DFT results

Crystal, System, Theory, Remark, Result
solid Pb(C4H10NS)2 (C4H10NS has SMILES CN(C)CC[S-]), "molecular crystal, space group P212121, 4 formula units per primitive cell", PBE0-D4//rev-vdW-DF2, the same calculation in rev-vdW-DF2 missed its lab check on differences between like compounds, "ΔE_sub (static, no vibrations) 121.6 kJ/mol; sublimation enthalpy ΔH_sub at 298 K 118.0 kJ/mol; D4 London dispersion contribution to the sublimation energy (no vibrations) 113.8 kJ/mol"
sublimation 1/2 Zr2(C8H20N2Si)4(s) → ZrC16H40N4Si2(g) (C8H20N2Si has SMILES CC(C)[N-][Si](C)(C)[N-]C(C)C), "molecular crystal in the P21/c structure, primitive cell of 4 formula units", r2SCAN-D4//rev-vdW-DF2, the same calculation in rev-vdW-DF2 missed its lab check on differences between like compounds, "ΔE_sub (static, no vibrations) 167.9 kJ/mol; heat of sublimation at 298 K (approximated as static energy − 2RT) 162.9 kJ/mol"
solid Zr(C6H6NO)2(OtBu)2 (C6H6NO has SMILES [O-]Cc1ccccn1), "molecular crystal, SG P21/c, 8 f.u./primitive cell, hypothetical packing modeled on the Ti analog", PBE0-D4//rev-vdW-DF2, the same calculation in rev-vdW-DF2 missed its lab check on differences between like compounds, "ΔE_sub (static, no vibrations) 140.1 kJ/mol; heat of sublimation at 298 K (approximated as static energy − 2RT) 135.1 kJ/mol; D4 London dispersion contribution to the sublimation energy (no vibrations) 135.5 kJ/mol"
sublimation Mg2(hmds)2(C4H9)2(s) → Mg2(hmds)2(C4H9)2(g) (C4H9 has SMILES [CH2-]CCC), "molecular crystal in the C2/c structure, primitive cell of 2 formula units", PBE0-D4//rev-vdW-DF2, the same calculation in rev-vdW-DF2 missed its lab check on differences between like compounds, "ΔE_sub (static, no vibrations) 127.2 kJ/mol; heat of sublimation at 298 K (approximated as static energy − 2RT) 122.3 kJ/mol; D4 London dispersion contribution to the sublimation energy (no vibrations) 151.1 kJ/mol"
solid Nd(C2H12B2N)3(thf) (C2H12B2N has SMILES [BH3-][N+]([BH3-])(C)C), "molecular crystal, space group Pca21, 8 formula units per primitive cell, an ordered model of a disordered crystal", r2SCAN+rVV10//rev-vdW-DF2, the same calculation in rev-vdW-DF2 missed its lab check on differences between like compounds, "ΔE_sub (static, no vibrations) 134.6 kJ/mol; heat of sublimation at 298 K (approximated as static energy − 2RT) 129.7 kJ/mol"
solid Dy(C11H24N3)(C5H5)2 (C11H24N3 has SMILES CC(C)[N-]C(=NC(C)(C)C)NC(C)C), "molecular crystal, space group Pbca, 8 formula units per primitive cell", PBE0-D4//rev-vdW-DF2, the same calculation in rev-vdW-DF2 missed its lab check on differences between like compounds, "ΔE_sub (static, no vibrations) 116.2 kJ/mol; heat of sublimation at 298 K (approximated as static energy − 2RT) 111.3 kJ/mol; D4 London dispersion contribution to the sublimation energy (no vibrations) 126.2 kJ/mol"
sublimation Cu4(C6H6F9O3P)4(O2CCF3)4(s) → Cu4(C6H6F9O3P)4(O2CCF3)4(g) (C6H6F9O3P has SMILES FC(F)(F)COP(OCC(F)(F)F)OCC(F)(F)F), "molecular solid, space group C2/c, 2 f.u. per primitive cell, ordered approximation to the disordered crystal", rev-vdW-DF2, this method missed its lab check on differences between like compounds; this functional's sublimation energies depend on the pseudopotentials, "ΔE_sub (static, no vibrations) 214.5 kJ/mol; heat of sublimation at 298 K (approximated as static energy − 2RT) 209.6 kJ/mol; energy required to separate the crystal into isolated molecules frozen at their crystal geometry 250.9 kJ/mol; molecular relaxation energy (gas-phase minimum minus isolated molecule at its crystal geometry) -36.4 kJ/mol"
sublimation 1/2 Ga2(C2H6NO)2(Et)4(s) → GaC6H16NO(g) (C2H6NO has SMILES NCC[O-]), "molecular crystal, SG P21/c, 2 f.u./primitive cell, hypothetical packing modeled on the Al analog", PBE0-D4//rev-vdW-DF2, the same calculation in rev-vdW-DF2 missed its lab check on differences between like compounds; the molecule's bonding changes as it leaves the crystal, "ΔE_sub (static, no vibrations) 113.1 kJ/mol; sublimation enthalpy ΔH_sub at 298 K 108.9 kJ/mol"
solid Fe(tmeda)(C6H14N3)2 (C6H14N3 has SMILES CC[N-]N=NC(C)(C)C), "molecular crystal, space group Pna21, 4 formula units per primitive cell, an ordered model of a disordered crystal", rev-vdW-DF2, this method missed its lab check on differences between like compounds; this functional's sublimation energies depend on the pseudopotentials, "ΔE_sub (static, no vibrations) 129.2 kJ/mol; heat of sublimation at 298 K (approximated as static energy − 2RT) 124.2 kJ/mol; energy required to separate the crystal into isolated molecules frozen at their crystal geometry 136.4 kJ/mol; molecular relaxation energy (gas-phase minimum minus isolated molecule at its crystal geometry) -7.2 kJ/mol"
solid Dy(C17H29)2(BH4) (C17H29 has SMILES CC(C)(C)c1cc(C(C)(C)C)[c-](C(C)(C)C)c1), "molecular crystal in the C2/c structure, primitive cell of 2 formula units", PBE0-D4//rev-vdW-DF2, the same calculation in rev-vdW-DF2 missed its lab check on differences between like compounds, "ΔE_sub (static, no vibrations) 130.4 kJ/mol; heat of sublimation at 298 K (approximated as static energy − 2RT) 125.5 kJ/mol; D4 London dispersion contribution to the sublimation energy (no vibrations) 158.8 kJ/mol"